Computed values

formula; system; functional; remark; ΔEa,app (covered − clean), with gas-phase reference states [eV]
(CH3)3CNH2(ads) → CH3C(CH2)(CH3)NH2(ads) + H(ads) on Me-amd-precovered (2.5 nm⁻²) Rh(111); 1.57 nm² cell, Me-amd: N,N'-dimethylacetamidinate; rev-vdW-DF2; "this method missed its lab check on clean surfaces' barriers; the clean surface's cell may differ in width"; 0.45
reaction Ru(C2H5)Cp(CO)2* → Ru(C2H5)Cp(CO)* + CO* on Ru(10-15) precovered with 8.9 CO per nm²; A = 1.69 nm²; RPBE//rev-vdW-DF2; it binds differently on the clean surface; 3.15
reaction MoCp(CO)2(NO)* → Mo(CO)2(NO)* + (Cp)* on Mo(110) precovered with 4.6 NH per nm²; A = 1.75 nm²; optB88-vdW//rev-vdW-DF2; "the same calculation in rev-vdW-DF2 missed its lab check on clean surfaces' barriers; the barrier may be far too high, as the path may not begin at the reactant's lowest pose; DFT didn't follow the whole path; the clean surface's value is doubtful"; 0.63
surface step HCOOH* → HCO* + OH* on Ir (211) precovered by 1.6 (Cp) per nm²; A = 1.82 nm²; rev-vdW-DF2; "this method missed its lab check on clean surfaces' barriers; the clean surface's cell may differ in width"; -0.01